crystal	system	method	remark	result
gaseous BH2Ph	name: phenylborane	binary-encounter-Bethe (BEB) theory on Hartree-Fock orbitals with an ωB97M-V threshold	not checked against measurements	total electron-impact ionization cross section at 70 eV 14.8 Å²; total electron-impact ionization cross section at 100 eV 14.4 Å²; total electron-impact ionization cross section at 200 eV 11.3 Å²; total electron-impact ionization cross section at 500 eV 6.60 Å²; total electron-impact ionization cross section at 1000 eV 4.00 Å²
3-layer stack of WSi2N4 in AbBcBbA BcCaCcB CbBaBbC stacking	stacking sequence read from the bottom up, capital letters denote anions	r2SCAN+rVV10	not checked against measurements	mean electrostatic potential at layer 2's atoms minus layer 1's (from the bottom) 136.5 mV; electron transfer upward from layer 1 to layer 2 -2.69 ×10¹² cm⁻²; mean electrostatic potential at layer 3's atoms minus layer 2's (from the bottom) -1.9 mV; electron transfer upward from layer 2 to layer 3 0.00 ×10¹² cm⁻²